1. monoclinic Ga2O3, Rh_Ga, octahedral Ga position, charge q = 0, defect density 1e20 cm⁻³: r²SCAN + T-matrix and Boltzmann transport (remark: this method missed its lab check) average phonon-defect relaxation rate 1/τ at 1.5 THz, force-constant change only 0.38 ns⁻¹, average phonon-defect relaxation rate 1/τ at 2 THz, force-constant change only 1.3 ns⁻¹, average phonon-defect relaxation rate 1/τ at 3 THz, force-constant change only 5.3 ns⁻¹, average phonon-defect relaxation rate 1/τ at 4 THz, force-constant change only 22 ns⁻¹, average phonon-defect relaxation rate 1/τ at 6 THz, force-constant change only 43 ns⁻¹
2. zinc-blende InP [F-43m], interstitial Al, charge +2, 1 unpaired electron, no free-carrier scattering, 1e20 defects/cm³: r²SCAN + T-matrix and Boltzmann transport (remark: this method missed its lab check on dopants that give free carriers; the defect's scattering is probably a little low; leaves out scattering by the defect's spin or reorientation) average phonon-defect relaxation rate 1/τ at 0.5 THz, force-constant change only 0.011 ns⁻¹, average phonon-defect relaxation rate 1/τ at 1 THz, force-constant change only 0.55 ns⁻¹, average phonon-defect relaxation rate 1/τ at 1.5 THz, force-constant change only 20 ns⁻¹, average phonon-defect relaxation rate 1/τ at 2 THz, force-constant change only 73 ns⁻¹, average phonon-defect relaxation rate 1/τ at 3 THz, force-constant change only 85 ns⁻¹
3. rutile O2Sn, Li_i, q = +1, defect density 1×10²⁰ cm⁻³, without phonon-carrier scattering: PBEsol (partly with r²SCAN force constants) + T-matrix and Boltzmann transport (remark: the same calculation in r2SCAN missed its lab check on dopants that give free carriers; the defect's scattering is probably a little low) average phonon-defect relaxation rate 1/τ at 1.5 THz, force-constant change only 0.90 ns⁻¹, average phonon-defect relaxation rate 1/τ at 2 THz, force-constant change only 4.2 ns⁻¹, average phonon-defect relaxation rate 1/τ at 3 THz, force-constant change only 30 ns⁻¹, average phonon-defect relaxation rate 1/τ at 4 THz, force-constant change only 23 ns⁻¹, average phonon-defect relaxation rate 1/τ at 6 THz, force-constant change only 35 ns⁻¹, average phonon-defect relaxation rate 1/τ at 8 THz, force-constant change only 92 ns⁻¹
4. B4 OZn, Mg_i, q = +2, defect density 1×10²⁰ cm⁻³, without phonon-carrier scattering: r²SCAN + T-matrix and Boltzmann transport (remark: this method missed its lab check on dopants that give free carriers; the defect's scattering is probably a little low; the longest shear waves are probably too slow; rough, as an atom is too loosely held to be harmonic) average phonon-defect relaxation rate 1/τ at 0.5 THz, force-constant change only 5.7 ns⁻¹, average phonon-defect relaxation rate 1/τ at 1 THz, force-constant change only 3.6 ns⁻¹
5. C [Fd-3m, cubic], Sr_C, charge state +1, 3 unpaired electrons, free-carrier scattering neglected, defect concentration 1 × 10²⁰ cm⁻³: HSE06 (partly with r²SCAN force constants) + T-matrix and Boltzmann transport (remark: the same calculation in r2SCAN missed its lab check on dopants that give free carriers; leaves out scattering by the defect's spin or reorientation; from a small supercell, whose images affect the defect strongly) average phonon-defect relaxation rate 1/τ at 4 THz, force-constant change only 2.2 ns⁻¹, average phonon-defect relaxation rate 1/τ at 6 THz, force-constant change only 18 ns⁻¹, average phonon-defect relaxation rate 1/τ at 8 THz, force-constant change only 250 ns⁻¹, average phonon-defect relaxation rate 1/τ at 12 THz, force-constant change only 250 ns⁻¹, average phonon-defect relaxation rate 1/τ at 16 THz, force-constant change only 160 ns⁻¹, average phonon-defect relaxation rate 1/τ at 24 THz, force-constant change only 140 ns⁻¹
6. zinc telluride ZnTe [F-43m, cubic], Sn_Te, q = -2, defect density 1×10²⁰ cm⁻³, without phonon-carrier scattering: HSE06 (partly with r²SCAN force constants) + T-matrix and Boltzmann transport (remark: the same calculation in r2SCAN missed its lab check on dopants that give free carriers; the defect's scattering is probably a little low; the change in the bonds probably reaches beyond the atoms calculated) average phonon-defect relaxation rate 1/τ at 0.5 THz, force-constant change only 0.078 ns⁻¹, average phonon-defect relaxation rate 1/τ at 1 THz, force-constant change only 3.4 ns⁻¹, average phonon-defect relaxation rate 1/τ at 1.5 THz, force-constant change only 83 ns⁻¹, average phonon-defect relaxation rate 1/τ at 2 THz, force-constant change only 56 ns⁻¹
7. bixbyite In₂O₃ [Ia-3], Er substituting for In, indium site of C2 point symmetry, charge q = +2, scattering from mobile carriers omitted, [defect] = 1 × 10²⁶ m⁻³: PBEsol (partly with r²SCAN force constants) + T-matrix and Boltzmann transport (remark: the same calculation in r2SCAN missed its lab check on dopants that give free carriers; the defect's scattering is probably a little low) average phonon-defect relaxation rate 1/τ at 0.5 THz, force-constant change only 0.093 ns⁻¹, average phonon-defect relaxation rate 1/τ at 1 THz, force-constant change only 1.4 ns⁻¹, average phonon-defect relaxation rate 1/τ at 1.5 THz, force-constant change only 7.3 ns⁻¹, average phonon-defect relaxation rate 1/τ at 2 THz, force-constant change only 26 ns⁻¹, average phonon-defect relaxation rate 1/τ at 3 THz, force-constant change only 78 ns⁻¹, average phonon-defect relaxation rate 1/τ at 4 THz, force-constant change only 76 ns⁻¹
8. sapphire (Al2O3), Co_i, charge state +1, 2 unpaired electrons, free-carrier scattering neglected, defect concentration 1 × 10²⁰ cm⁻³: PBEsol (partly with r²SCAN force constants) + T-matrix and Boltzmann transport (remark: the same calculation in r2SCAN missed its lab check on dopants that give free carriers; the defect's scattering is probably a little low; leaves out scattering by the defect's spin or reorientation) average phonon-defect relaxation rate 1/τ at 2 THz, force-constant change only 0.86 ns⁻¹, average phonon-defect relaxation rate 1/τ at 3 THz, force-constant change only 4.8 ns⁻¹, average phonon-defect relaxation rate 1/τ at 4 THz, force-constant change only 17 ns⁻¹, average phonon-defect relaxation rate 1/τ at 6 THz, force-constant change only 79 ns⁻¹, average phonon-defect relaxation rate 1/τ at 8 THz, force-constant change only 140 ns⁻¹, average phonon-defect relaxation rate 1/τ at 12 THz, force-constant change only 160 ns⁻¹
9. ZnInGaO4 [R3m], Hf on In's site, ordered model, charge +1, no free-carrier scattering, 1e20 defects/cm³: r²SCAN + T-matrix and Boltzmann transport (remark: this method missed its lab check on dopants that give free carriers; the defect's scattering is probably a little low; the real, disordered material conducts heat much less well) average phonon-defect relaxation rate 1/τ at 0.5 THz, force-constant change only 0.0038 ns⁻¹, average phonon-defect relaxation rate 1/τ at 1 THz, force-constant change only 0.061 ns⁻¹, average phonon-defect relaxation rate 1/τ at 1.5 THz, force-constant change only 12 ns⁻¹, average phonon-defect relaxation rate 1/τ at 2 THz, force-constant change only 1.1 ns⁻¹, average phonon-defect relaxation rate 1/τ at 3 THz, force-constant change only 32 ns⁻¹
10. 3C-SiC [F-43m], interstitial Mn, charge +2, 5 unpaired electrons, no free-carrier scattering, 1e20 defects/cm³: r²SCAN + T-matrix and Boltzmann transport (remark: this method missed its lab check on dopants that give free carriers; the defect's scattering is probably a little low; leaves out scattering by the defect's spin or reorientation) average phonon-defect relaxation rate 1/τ at 2 THz, force-constant change only 0.081 ns⁻¹, average phonon-defect relaxation rate 1/τ at 3 THz, force-constant change only 0.47 ns⁻¹, average phonon-defect relaxation rate 1/τ at 4 THz, force-constant change only 1.7 ns⁻¹, average phonon-defect relaxation rate 1/τ at 6 THz, force-constant change only 11 ns⁻¹, average phonon-defect relaxation rate 1/τ at 8 THz, force-constant change only 66 ns⁻¹, average phonon-defect relaxation rate 1/τ at 12 THz, force-constant change only 160 ns⁻¹
11. cubic BAs [F-43m], Na on B's site, charge -2, Na relaxed off the site, like an interstitial beside a vacancy, no free-carrier scattering, 1e20 defects/cm³: r²SCAN + T-matrix and Boltzmann transport (remark: this method missed its lab check on dopants that give free carriers) average phonon-defect relaxation rate 1/τ at 1.5 THz, force-constant change only 1.5 ns⁻¹, average phonon-defect relaxation rate 1/τ at 2 THz, force-constant change only 7.2 ns⁻¹, average phonon-defect relaxation rate 1/τ at 3 THz, force-constant change only 120 ns⁻¹, average phonon-defect relaxation rate 1/τ at 4 THz, force-constant change only 150 ns⁻¹, average phonon-defect relaxation rate 1/τ at 6 THz, force-constant change only 100 ns⁻¹, average phonon-defect relaxation rate 1/τ at 8 THz, force-constant change only 94 ns⁻¹